[SCAN] body-centered cubic Ta: mean density of states in a window of roughly ±0.2 eV centred on E_F = 1.281 states/eV per atom, mean Fermi velocity ⟨v_F⟩ = 6.339 10⁵ m/s
[DFT-PBE] MnCoSeTe [P3m1] (remark: doubtful): mean density of states in a window of roughly ±0.2 eV centred on E_F = 0.792 states/eV per atom, mean Fermi velocity ⟨v_F⟩ = 3.129 10⁵ m/s, spin polarization near the Fermi level = 5.02 %, largest on-site spin moment = 3.733 μB